* Ba<sub>6</sub>Pd<sub>2</sub>O (P2<sub>1</sub>/c, monoclinic): r2SCAN meta-GGA mean atomic volume 38 Å3/atom